Calculated properties

[DFT-r2SCAN] WNbSrO6 in P4mm: V/N = 13.4 Å^3/atom
[DFT-r2SCAN] AuMnSi2 in Pmmn: ΔHf = -0.13 eV per atom
[r²SCAN+U] CuLuO3 in Pna2_1: computed minimum direct band gap = 0.44 eV
[DFT-r2SCAN] Ir5Ta2Si in P-4m2: magnetization M = 0.00 μB per atom
[r²SCAN+rVV10] Sc2O3 in R-3c, nonmagnetic calculation: ΔHf = -3.88 eV per atom [expt.: Sc2O3 (cubic, Ia-3): formation enthalpy -1908 kJ/mol (298 K)]
[r²SCAN+rVV10] Cd8Te7Se in F-43m: magnetization M = 0.00 μB per atom
[r²SCANh] SnTiSi2Se6 in R3: ΔHf = -0.69 eV per atom
[DFT-r2SCAN] Be7C2N2 in I4/mmm: ρ_calc = 2.26 g/cc, cohesive energy (E_coh) = 5.32 eV per atom